Calculated properties

DFT-PBEsol gives the scandium niobium boride Sc<sub>2</sub>NbB<sub>6</sub> (space group P6/mmm) a calculated band gap of 0.00 eV.
DFT-r2SCAN predicts that the (100) surface plane of cadmium mercury zinc telluride CdHg<sub>2</sub>Zn<sub>2</sub>Te<sub>5</sub> (space group C2) (t<sub>film</sub> = 20.0 Å) has a calculated smallest direct gap of 1.150 eV.
DFT-PBEsol predicts that a thin (001)-oriented layer of Ni-Au compound NiAu<sub>2</sub> (about 13 Å thick, with silver in place of the outermost gold) has a mean distance to the nearest neighbour of 2.552 Å, a height between the outermost atoms of 11.96 Å and a distance from a replaced site to the nearest atom of the rest of the film of 2.598 Å.
DFT-PBEsol gives In substituting for Ti in Ti2GaC MAX phase (space group P63/mmc) (1 in 16) a density of states within about 0.4 eV of the Fermi level of 0.375 states/eV per atom.
DFT-HSE06 gives a (010) film of Ag2PdF4 (about 9 Å thick (on the ordered crystal's own axes), with H for the outermost F) an ionization potential of 6.45 eV.
r²SCAN+rVV10 predicts that a neutral Rh vacancy (site 3 of 4) in Mn2Rh9Cu (space group P4/mmm) (48-atom cell, from the pure elements) (remark: doubtful: it includes the strain energy of another functional's geometry) has a defect formation energy of 1.92 eV.
DFT-HSE06 gives the (010) surface plane of CaH<sub>2</sub>F<sub>4</sub> (space group Fddd) (t<sub>film</sub> = 7.5 Å) an electron affinity of 1.13 eV.
DFT-r2SCAN predicts that the yttrium iridium silicide Y<sub>4</sub>IrSi<sub>7</sub> (space group Cmcm) (far configuration) (remark: doubtful: the cell, or its vacuum, may be too small for this result) has an interaction energy of the pair (negative for attraction) of 0.805 eV.
DFT-PBEsol gives Na4LiSbO5 (space group Cm) a volume of 12.8 Å³ per atom.
DFT-HSE06 predicts that the cobalt platinum nickel silicide Co<sub>3</sub>Pt<sub>2</sub>NiSi<sub>3</sub> (space group P3m1) has a density of states within about 0.4 eV of the Fermi level of 0.281 states/eV per atom.
WC predicts that the (10-10) surface plane of delafossite silver indium oxide (t<sub>film</sub> = 3.8 Å) (remark: doubtful: it includes the strain energy of another functional's geometry) has a surface energy of 1.44 J/m².
DFT-r2SCAN gives Mo substituting for W in WPt3 (space group P63/mmc) (1 in 6) a density of states within about 0.4 eV of the Fermi level of 0.591 states/eV per atom.
AM05 predicts that a neutral nickel-on-indium antisite defect (Ni<sub>In</sub>) in Ni-Au-In compound Ni<sub>4</sub>AuIn (space group F-43m) (pure-element reservoirs, 24-atom supercell) (remark: not the ground state; doubtful: it includes the strain energy of another functional's geometry) has a defect formation energy of 1.21 eV.
r²SCAN+SOC gives In<sub>3</sub>Al<sub>2</sub>AsSb<sub>4</sub> (space group C2) a mean electron mass of 0.05 electron masses.
DFT-PBEsol gives the (001) surface plane of Ti-Ir-Zn compound Ti<sub>5</sub>Ir<sub>6</sub>Zn (space group Immm) (t<sub>film</sub> = 6.2 Å) a surface energy of 2.69 J/m².
MS1 predicts that the yttrium gallium telluride Y<sub>6</sub>GaTe<sub>5</sub> (space group C2/m) (remark: doubtful: it includes the strain energy of another functional's geometry) has an energy of formation of -1.35 eV per atom.
DFT-PBEsol gives the yttrium scandium aluminum oxide Y<sub>4</sub>ScAlO<sub>9</sub> (space group P2<sub>1</sub>/c) an energy of formation of -3.47 eV per atom.
DFT-PBEsol predicts that the Pt-Ni-Al compound Pt<sub>3</sub>NiAl<sub>5</sub> (space group P3m1) has a lattice constant a of 4.141 Å and a lattice constant c of 10.07 Å.
DFT-PBEsol gives the (100) surface of RuO2 (space group P42/mnm) (6.7 Å film) a density of states within about 0.2 eV of the Fermi level of 0.686 states/eV per atom.
DFT-HSE06 predicts that the scandium tin selenide Sc<sub>6</sub>SnSe<sub>5</sub> (space group C2/m) has a density of states within about 0.4 eV of the Fermi level of 0.441 states/eV per atom.
r²SCAN+rVV10 gives a neutral Co interstitial in BaCoS2O8 (space group C2/m) (36-atom cell, from the pure elements) (remark: doubtful: it includes the strain energy of another functional's geometry) a defect formation energy of 3.14 eV.
DFT-PBEsol predicts that a neutral fluorine vacancy defect (Vac<sub>F</sub>) (site 2 of 3) in platinum indium fluoride PtInF<sub>6</sub> (space group P-1) (pure-element reservoirs, 32-atom supercell) has a defect formation energy of 2.48 eV.
DFT (LDA) predicts that the gallium vanadium oxide Ga<sub>2</sub>V<sub>2</sub>O<sub>7</sub> (space group C2/m) (remark: doubtful: it includes the strain energy of another functional's geometry) has an energy of formation of -2.45 eV per atom.
DFT (LDA) gives the (11-20) surface of Ti4C2SSe (space group P-6m2) (4.8 Å film) (remark: doubtful: it includes the strain energy of another functional's geometry) a surface energy of 2.53 J/m².